Calculated properties

We ran HSE06 ΔSCF on r²SCAN geometries on an O atom (neighbours Ga at 1.94 Å (which has 4 O), In at 2.07 Å (5 O), In at 2.24 Å (5 O), In at 2.39 Å (6 O); 2.27 Å from the defect) at an O vacancy holding one H (charge +1; as H on metal; the missing O was bonded to 2 In and 1 Ga; nearest metals Ga at 1.6 Å, In at 2.2 Å, In at 2.6 Å, In at 3.2 Å and In at 3.6 Å) in amorphous In-Ga-Zn oxide (In:Ga:Zn = 3:1:1) (remark: not checked against measurements; a learned potential made the glass; without the cell's charged background, about 0.2 eV higher per unit of positive charge) and found that its O 1s BE shift vs. mean O BE of the defect-free film is 0.87 eV.

When Ca-Zr co-doped h-BN-like AlN (12.5% Ca, 12.5% Zr of cation sites), constrained to be planar (fully relaxed Al$_{36}$Ca$_6$Zr$_6$N$_{48}$ supercell, one special quasi-random structure) is calculated with DFT (r2SCAN) (remark: not checked against measurements), the energy relative to the wurtzite phase is 178.8 meV per formula unit.

We ran PBE0-D3(BJ)//ωB97X-D3(BJ) on gaseous NbI3 (name: niobium triiodide) (remark: not checked against measurements) and found that its ionization energy without geometry relaxation is 7.48 eV, its IE_ad is 7.44 eV and its adiabatic electron affinity (EA_a) is 2.54 eV.

When a freestanding (011)-oriented ZrO$_2$ thin film 12 cation layers thick, cut from the ferroelectric orthorhombic Pca2_1 phase (c as polar axis, positive polar surface functionalized with OH⁻ and negative one with H⁺, areal density 1 per 38 Å² each) is calculated with one-shot HSE06 on r²SCAN+rVV10 orbitals and geometries (remark: not checked against measurements; rough, as the bare film leaves this phase), the H$_2$O adsorption energy per pair of charges placed on the faces, relative to the clean slab (negative if exothermic) is -0.881 eV.

We ran optB88-vdW//r²SCAN+rVV10 on the reaction MoCl5 → MoCl4* + Cl* at a full inhibitor layer of trimethoxy(propyl)silane (bound by Si(nPr)(OMe)3 → SiC6H15O3* + ½ H2; 1.8 per nm²), less one molecule per cell, on bare Pt(111) surface (surface cell area 1.67 nm²) (remark: not checked against measurements; its electronic state is in doubt) and found that its ΔE$_{TS}$ (vs. separated reactants) is -2.83 eV, its activation energy E$_a$ referenced to the adsorbed state is 0.19 eV, its E$_{TS}$(inhibited) − E$_{TS}$(uninhibited), each at its best site is -0.49 eV and its ΔE$_{rxn}$ (separated reactants → adsorbed products) is -3.06 eV.

We ran BEEF-vdW on rev-vdW-DF2 geometries on an ordered monolayer of the thiol C12H23F3S (R-SH → RS* + ½ H2, R = 12,12,12-trifluorododecyl) on pristine Co(0001) (packing density 3.17 molecules/nm², 1 per supercell) (remark: not checked against measurements; uncertain by about 0.2 μB) and found that its adsorption-induced change in the spin magnetic moment of the ferromagnetic slab is -0.5 μB per molecule.

We ran HSE06 on r²SCAN geometries on F-43m InP containing 7.3×10²⁰ cm⁻³ of Te_P defects (3.7% of P sites) (ordered neutral dopants, r2SCAN+rVV10 lattice parameters of the pristine host, spin-orbit coupling neglected) (remark: not checked against measurements; the sampled k-points may miss some valleys) and found that its electron Fermi energy referenced to the conduction band edge is 0.995 eV.

We ran LAK on CoNbSi [Pnma] (r2SCAN cell and atomic positions, with c > a > b) and found that its resistivity–mean free path product for transport along a, constant-λ approximation is 66.2 ×10⁻¹⁶ Ω m², its product of bulk resistivity and electron mean free path for current along b, with constant mean free path is 33.9 ×10⁻¹⁶ Ω m², its resistivity–mean free path product for transport along c, constant-λ approximation is 42.7 ×10⁻¹⁶ Ω m² and its ρλ product (constant mean free path, from the direction-averaged conductivity) is 44.1 ×10⁻¹⁶ Ω m².

We ran DFT (r2SCAN) on the I1 stacking fault on (0 0 0 1) with displacement vector 1/6[2 0 -2 3] in hcp Ru and found that its areal excess volume is 0.04 angstrom and its minimum Ru-Ru distance is 2.62 angstrom.

When the reaction Si-O + NH3 → Si-NH2 + H-O of one molecule with one Si-O bond in amorphous SiO2 (at one 1.63 Å bond picked as typical, with the attacked Si bonded to 4 O, and the leaving O to 2 Si at an angle of 126° to the bond) is calculated with transition-state theory on r²SCAN+rVV10 (remark: not checked against measurements; a learned potential made the glass; other bonds change too; may be several orders of magnitude too high; includes the molecule's move from another atom, where it may react more easily; no tunnelling or back reaction), the log10 of the first-order rate constant in s⁻¹ at 25 °C for a molecule adjacent to the bond is -19.5.

When gaseous AsHCl2 (name: dichloroarsine) is calculated with binary-encounter-Bethe (BEB) theory on Hartree-Fock orbitals with an ωB97M-V threshold (remark: not checked against measurements), the Maxwellian electron-impact ionization rate coefficient at T$_e$ = 2 eV is 2e-16 m³/s, the Maxwellian electron-impact ionization rate coefficient at T$_e$ = 3 eV is 1.9e-15 m³/s, the Maxwellian electron-impact ionization rate coefficient at T$_e$ = 5 eV is 1.4e-14 m³/s and the Maxwellian electron-impact ionization rate coefficient at T$_e$ = 10 eV is 7.2e-14 m³/s.

We ran optB88-vdW//rev-vdW-DF2 on the reaction Al(CH3CH(CH2)CH3)3I* + TiI3* → Al(CH3CH(CH2)CH3)2I* + Ti(CH3CH(CH2)CH3)I3* on Al-terminated γ-TiAl(110) (remark: the same calculation in rev-vdW-DF2 missed its lab check) and found that its transition-state energy relative to the separately adsorbed reactants is 1.13 eV.

We ran RPBE//rev-vdW-DF2 on the reaction WF6(g) + 3/2 SiH3CH3(g) → W(s) + 3/2 SiF4(g) + 9/4 H2(g) + 3/2 CH3(g) (remark: this method missed its lab check, putting depositions too far uphill) and found that its reaction energy without zero-point or thermal corrections is -1.39 eV, its reaction free energy at 200 °C with each gas at 1 bar is -3.19 eV, its reaction free energy at 300 °C with each gas at 1 bar is -3.52 eV and its reaction free energy at 400 °C with each gas at 1 bar is -3.85 eV.

We ran LAK on r²SCAN geometries on an O atom (bonded to 2 Ga and 1 Zn at 1.83 to 1.93 Å) in amorphous mixed oxide of indium, gallium and zinc in the atomic proportions 2:2:1 (non-defective cell, melt-quench realization 3) (remark: such values missed their lab check; a learned potential made the glass) and found that its ¹⁷O quadrupole coupling C_Q (eQV_zz/h) is 4.60 MHz.

We ran DFT (r2SCAN) on Ga on In's site next to interstitial F in bixbyite In2O3 [Ia-3] (charge -1, on the In site with 6 O at 2.18 Å, atom: F with 4 In at 2.19 to 2.56 Å and 6 O at 2.44 to 2.62 Å, part of the defect) and found that its F Bader charge q (ground state) is -0.81 e.

We ran RPBE//rev-vdW-DF2 on N(CH$_3$)$_2$ adlayer on the Si/Ti-terminated Ti$_5$Si$_3$(0001) surface (supercell area of 1.44 nm²) (remark: not checked against measurements; a forced packing, past saturation; its magnetic state may differ from rev-vdW-DF2's) and found that its average formation energy ΔE$_{form}$ per adsorbed species at 6.3 adsorbates/nm², with gaseous CH$_4$, NH$_3$ and H$_2$ as references is 3.01 eV.

When perovskite-type SrTiO$_3$ in which tin replaces 5 of the titanium atoms in 8 formula units (SQS, no configurational averaging, zero stress, space group: P1) is calculated with r²SCAN+rVV10 (remark: not checked against measurements; its symmetry isn't settled), the ⟨Sr–X⟩ bond length is 2.717 angstrom, the min. Sr bond length is 2.485 angstrom, the CN_eff(Sr) is 9.8, the largest Sr displacement magnitude u$_{max}$ from ideal positions is 0.14 angstrom, the ⟨Ti–X⟩ bond length is 1.955 angstrom and the min. Ti bond length is 1.884 angstrom.

We ran DD-RSH-CAM on a zirconium dopant on a magnesium site in B1 MgO and found that its emission linewidth at room temperature for hole capture by the +1 charge state is 0.82 eV.

We ran ωB97M-V//ωB97X-D3(BJ) on gaseous RhFCl2 (name: dichlorofluororhodium) (remark: not checked against measurements) and found that its ionization energy without geometry relaxation is 10.73 eV and its EA_v is 3.70 eV.

We ran a mean-field microkinetic model on r²SCAN+rVV10//rev-vdW-DF2 (worse than guessing on published processes) on thermal ALD of CuAl2 on Al-terminated θ-CuAl2(001) from Cu(acac)2, then Al(C2H5)3 (doses: 10 Pa for 2 s then 100 Pa for 10 s, with 5 s purges, acac: acetylacetonate) (remark: this model missed its lab check; the precursor already loosens a ligand as it lands; the model has no sink for the precursor's carbon, so any that stays limits growth; saturation is unsure, as dense layers rebuild the surface; no growth of CuAl2, with solid Al2O3 favoured; that may be false, as this functional puts deposition too far uphill; the co-reactant alone keeps depositing its own metal) and found that its net growth per cycle (GPC) of Al at 400 °C is 0.00 atoms/nm² and its net growth per cycle (GPC) of Cu at 400 °C is 0.00 atoms/nm².

We ran ωB97M-V//ωB97X-D3(BJ) on gaseous WF5(OEt) (name: ethoxopentafluorotungsten) and found that its energy change of the anion on relaxation from the neutral geometry is -0.52 eV.

When the reaction O-H* + Hf(NEt2)4 → O-Hf(NEt2)3* + HNEt2 (first ligand exchange) on monoclinic HfO$_2$(-111) with hydroxyl coverages of 2.3 OH/nm² (terminal) and 2.3 OH/nm² (bridging) (1.31 nm² supercell) is calculated with r²SCAN+rVV10 (remark: crowded by its periodic images), the Bader partial charge of the reacting hafnium atom at the transition state is 2.50 e and the Bader partial charge of the reacting nitrogen atom at the transition state is -1.23 e.

When Ti–H bond scission on electron attachment to gas-phase TiH giving Ti⁻ and neutral H is calculated with ωB97M-V//ωB97X-D3(BJ) (remark: not checked against measurements), the thermochemical threshold at 0 K is 2.21 eV.

When a C atom (bonded to 3 H and N; one of 2 alike) of intact adsorbed HNMe2 on pristine Mo(110) (adsorbate coverage of 0.89 per nm²) is calculated with PBEsol ΔSCF on r²SCAN+rVV10 geometries (remark: not checked against measurements), the core-level C 1s binding-energy shift (relative to C bonded to 3 H and N in gaseous HNMe2, after adding the adsorbate-free surface's work function) is -0.93 eV.

When Ni(tmeda)(C2H4)Cl adsorbed on Ni(111) (tmeda: tetramethylethylenediamine) is calculated with rev-vdW-DF2 (remark: this method missed its lab check; some starts fell apart, so it may be short-lived), the reaction energy of formation from solid nickel and the gases CH$_4$, NH$_3$, HCl and H$_2$ is 5.28 eV.

When a Ga atom (bonded to 5 O; to 4 O without the defect; 3.28 Å from the defect) at an O vacancy (charge +2; the missing O was bonded to 2 Ga and 1 Zn; nearest metals Ga at 1.8 Å, Zn at 2.0 Å, Ga at 2.1 Å, Ga at 3.3 Å and Ga at 3.7 Å) in amorphous InGaZnO$_4$ with a low mass density of 5.53 g cm⁻³ is calculated with HSE06 on r²SCAN geometries (remark: such values missed their lab check; a learned potential made the glass), the C_Q (e²qQ/h) of ⁷¹Ga is -17.5 MHz.

When HfO$_2$:Mn (Pca2₁, 6.25% cation-site substitution, 3.12% of O sites vacant for charge balance) (fully relaxed Hf$_{30}$Mn$_2$O$_{62}$ supercell, one special quasi-random structure) is calculated with r²SCAN+rVV10, the mean Born dynamical charge of Mn is 2.44 e, the mean Born dynamical charge of Hf is 5.16 e and the mean Born dynamical charge of O is -2.57 e.

When La–Ce co-doped polar o-phase ZrO$_2$ (Pca2_1) with La on 12.5% and Ce on 6.25% of cation sites, compensated by vacancies on 3.12% of O sites (fully relaxed Zr$_{26}$La$_4$Ce$_2$O$_{62}$ supercell, one special quasi-random structure) is calculated with r²SCAN+rVV10 (remark: the polar phase is strongly distorted), the CN_eff(La) is 7.2, the mean interatomic distance from La to its bonded neighbors is 2.427 angstrom, the CN_eff(Zr) is 6.5, the mean interatomic distance from Zr to its bonded neighbors is 2.145 angstrom, the CN_eff(Ce) is 7.5 and the mean interatomic distance from Ce to its bonded neighbors is 2.327 angstrom.

We ran ωB97M-V//ωB97X-D3(BJ) on the gas-phase reaction HF + cyclo[NHSiH2NHSiH2] → NH2SiH2NHSiH2F (second reactant: a molecular model of a silazane ring of two Si; surface modeled: silicon nitride) and found that its Eckart κ(T) for the highest transition state at T = 100 °C is 1.5, its Eckart κ(T) for the highest transition state at T = 200 °C is 1.3, its Eckart κ(T) for the highest transition state at T = 300 °C is 1.2 and its Eckart κ(T) for the highest transition state at T = 400 °C is 1.1.

We ran rev-vdW-DF2//r²SCAN+rVV10 on the reaction O-H* + MoCl5 → O-MoCl4* + HCl at a full inhibitor layer of bis(dimethylamino)dimethylsilane (bound by SiMe2(NMe2)2 + H* → SiC4H12N* + C2H7N; 2.0 per nm²) on amorphous TiO$_2$ with 4.1×10¹⁴ OH/cm² (surface cell area 1.46 nm²) (remark: not checked against measurements; one patch of a glass that a learned potential made; the adsorbed precursor is ionized, so this holds only at about one per cell) and found that its activation energy E$_a$ referenced to the adsorbed state is 0.68 eV.

When the band of the O-H stretch of OH bonded to two Al (one mode per cell) at the reacting site after the step O-H* + MoOCl4 → O-MoOCl3* + HCl on hydroxylated α-Al$_2$O$_3$(0001) (15.3 bridging OH/nm²) (1.4 nm² surface cell) is calculated with rev-vdW-DF2 (remark: not checked against measurements; the product may have lower forms), the infrared intensity per cell for polarization perpendicular to the surface is 9.2 km/mol.

When the gas-phase silylation Mo(CH2CHCH2)Cp(CO)2 + SiH4 → Mo(CH2CHCH2)(SiH3)(CO)2 + CpH is calculated with ωB97M-V//ωB97X-D3(BJ) (remark: not checked against measurements; the saddle lies below the separated products), the H(TS) − H(separated reactants) at 298 K on the singlet (S = 0) surface is 233.8 kJ mol⁻¹.